Simulation summary

Crystal  Space group  Method  Result
Fe4Ni15Rh  P4/mmm  r²SCAN  bare plasma frequency ω_pl 5.39 eV; r.m.s. Fermi speed 4.02 ×10⁵ m/s; interconnect figure of merit ρλ 9.88 ×10⁻¹⁶ Ω m²; ω_p,min 5.10 eV; maximum plasma frequency 5.53 eV; resistivity scaling figure of merit ρλ for the best axis 8.87 ×10⁻¹⁶ Ω m²
Ta4GaC3  P63/mmc  r²SCAN  V_zz at the Ga nucleus -13.6 ×10²¹ V/m²; asymmetry parameter η of the Ga EFG tensor 0.00; magnitude of e²qQ/h at the Ga site 56.3 MHz; highest-frequency Ga NQR line 28.2 MHz
Mn3CrO8  R-3m  r2SCAN+U+rVV10  conduction-band effective mass parallel to the ab plane 4.5 m_0; electron effective mass along the c axis 3.6 m_0
KMnTiSe3  P-1  r²SCAN  electron effective mass along b 0.41 m_0; electron effective mass at 2° from the normal to the ab plane 24 m_0; conduction-band effective mass 2° off the bc-plane normal 46 m_0
MnZrSnO6  P42nm  r2SCAN+U  ∂E_g/∂p 34.0 meV/GPa; calculated band-gap deformation potential dE_g/d ln V -7.25 eV; calculated direct-gap volume deformation potential a_V -7.25 eV; d(log moment)/d(log volume) 0.59; bulk modulus under hydrostatic loading 213 GPa
Sr2Zn2In  Cmmm  r²SCAN  mean Bader charge on strontium atoms 1.30 e; mean Bader charge on zinc atoms -0.71 e; mean Bader charge on indium atoms -1.19 e
Ca2NAt  P63/mmc  r2SCAN shifted to the HSE06 gap  static refractive index n(0) 2.38; high-frequency dielectric constant ε_∞ 5.68; refractive index at 589 nm 2.56; long-wavelength Δn 0.062; birefringence at 589 nm 0.072; lowest photon energy with direct absorption coefficient α_dir ≥ 1 μm⁻¹ 2.68 eV
Hf4GeC2Bi  P-6m2  r²SCAN  mean Bader charge on hafnium atoms 1.68 e; mean Bader charge on germanium atoms -1.22 e; mean Bader charge on carbon atoms -2.28 e; mean Bader charge on bismuth atoms -0.92 e
Ba2ScPd7P3  I-4m2  r²SCAN  nearest-neighbour bond length d(Pd–P) 2.42 Å; d_NN(Pd–Pd) 2.80 Å; nearest-neighbour bond length d(Sc–Pd) 2.80 Å; nearest-neighbour bond length d(Ba–P) 3.17 Å
TiTa2W  P4/mmm  r²SCAN  shear modulus μ 71.6 GPa; modulus of elasticity in tension 192 GPa; Poisson ratio (ν) 0.34; mass per unit volume 14.4 g/cm3; bulk modulus under hydrostatic loading 198 GPa; universal anisotropy index A^U 0.01
orthorhombic Mn2B  Fddd  r²SCAN  elastic stiffness C44 176 GPa; elastic stiffness C55 188 GPa; elastic stiffness C66 171 GPa
LaHfPd4Al2  P-6m2  r²SCAN  ε_2^inter(0.5 eV) 77; ε_2^inter(0.75 eV) 34; ε_2^inter(1 eV) 24; ε_2^inter(1.25 eV) 17; ε_2^inter(1.5 eV) 13; ε_2^inter(2 eV) 9.2
Ba2CeCu2Se5  C2/m  r2SCAN+rVV10 shifted to the HSE06 gap  RI at 589 nm (7° from the c axis) 2.76; refractive index at 589 nm for light polarized almost perpendicular to the bc plane 2.77; real part of the refractive index for E ∥ b at 589 nm 2.95
TiFe2Pt  P4/mmm  r²SCAN  calculated band-gap energy 0.00 eV
ZrCo4Au  F-43m  r²SCAN  m(Zr) -0.41 Bohr magnetons; m(Co) 1.83 Bohr magnetons
Y2Te5O13  P-1  r2SCAN+rVV10  bulk modulus divided by modulus of rigidity 1.45; longitudinal wave velocity 4.00 km/s; S-wave velocity V_S 2.40 km/s; Debye velocity 2.65 km/s; Debye temperature 320 K; lower limit of lattice thermal conductivity 0.80 W m-1 K-1